| crystal | symmetry | case | theory | remark | result |
|---|---|---|---|---|---|
| Be₂B₆O₁₁ | P-1, triclinic | compare: mixture | LDA against the same mixture relaxed again | - | formation energy with respect to competing phases (LDA) 10 meV per atom |
| Y4MnN5 | Immm | - | DFT-r2SCAN | - | D_calc 5.84 g/cm^3; decomposition energy ΔE_d (compound minus competing phases) 42 meV per atom; atomization energy per atom 6.01 eV atom⁻¹ |
| SnGa₄Rh₈Mn₂Zr₃ | P3m1, trigonal | - | DFT-r2SCAN | - | D_calc 9.61 g/cm^3; decomposition energy ΔE_d (compound minus competing phases) 60 meV per atom; atomization energy per atom 5.28 eV atom⁻¹; Fermi-level density of states 0.56 per eV per atom |
| InFeO₃ | R32, rhombohedral | (10-17) surface plane | DFT-r2SCAN | may be polar | surface formation energy 1.3 J/m² |
| Al₃CoO₆ | R32, rhombohedral | - | r2SCAN, quasi-harmonic to first order | - | direction-averaged linear expansion coefficient α_L(300 K) computed with the r2SCAN functional 5.2 ppm/K; linear thermal expansivity α averaged from 300 K to 1000 K using the r2SCAN meta-GGA 7.2 ppm/K; average Grüneisen parameter at room temperature (r2SCAN) 1.27; r2SCAN thermal pressure coefficient at room temperature 3.95 MPa/K |
| Cr₄ZnN₅ | I4/m, tetragonal | - | DFT-r2SCAN | - | maximum atomic magnetic moment μ_max 2.23 μ_B; saturation magnetic polarisation J_s 0.00 T; absolute DOS spin polarization at E_F 0.00 %; energy gain of the FM state over the most stable alternative spin configuration -112 meV per magnetic atom |
| WSnRaO₆ | P6₃/mmc, hexagonal | - | DFT-r2SCAN | - | D_calc 8.30 g/cm^3; decomposition energy ΔE_d (compound minus competing phases) 366 meV per atom; atomization energy per atom 5.44 eV atom⁻¹ |
| Mn22IrB6 | Fm-3m | - | DFT-r2SCAN | - | maximum atomic magnetic moment μ_max 3.63 μ_B; saturation magnetic polarisation J_s 0.26 T; absolute DOS spin polarization at E_F 57 % |
| Pd₂NiCa | P4/mmm, tetragonal | - | DFT-PBEsol | - | D_calc 8.27 g/cm^3; decomposition energy ΔE_d (compound minus competing phases) 272 meV per atom; Fermi-level density of states 0.99 per eV per atom |
| Fe₉Cd₃O₁₆ | Cc, monoclinic | - | r2SCAN+U | - | formation energy from the elements -1.6 eV atom⁻¹ |
| NiIn2GeO6 | P1 | - | r2SCAN+U | - | formation energy from the elements -1.8 eV atom⁻¹ |
| Nb2Tc | I4/mmm | (213) surface | DFT-r2SCAN | - | work function φ 3.8 eV |